Computed values

Within PBEsol, Al2 Ga1 P3 in #71 (on the lattice of GaAl2As3) is found to have a D(E) averaged from about 0.2 eV below to about 0.2 eV above E_F of 0.511 states/eV per atom.
potassium hexafluorotantalate (KTaF6) in #225 was studied in PBEsol+D3(BJ)-ATM, where its ε_∞ (isotropic average) equals 1.752, its mean long-wavelength refractive index equals 1.324 and its n_e − n_o equals 0.000.
zinc molybdate (ZnMoO4) in #14 (-1.5% biaxial strain in the (001) plane, other dimensions held) was studied in PET-OMAD-S (machine-learned potential), where its strain energy per atom equals 0.761 meV atom⁻¹ and its ⟨σ_∥⟩ (tension positive) equals -0.265 GPa.
Within LAK, ordered Ga0.5Al0.5As0.5Sb0.5 in #160 (-3% biaxial strain in the (0001) plane, other dimensions held) is found to have a strain energy per atom of 22.20 meV atom⁻¹ and a ⟨σ_∥⟩ (tension positive) of -4.830 GPa.
Within HSE06, Cd1 Pb2 S3 in #71 is found to have a computed band gap of 1.2 eV.
Cu5 Mo1 Nb1 Ti1 in #123 was studied in LDA (remark: doubtful: it includes the strain energy of another functional's geometry), where its E_f equals 0.1 eV atom⁻¹.
Within SCAN+rVV10, Mg1 S2 Se1 Zn2 in #44 is found to have an electron effective mass m* of 0.20 m0.
Within r2SCAN, Ir1 O4 Rb4 in #12 (on the lattice of Cs4IrO4) is found to have a min. optical phonon freq. at Γ (imag. as negative) of 56.74 cm^-1.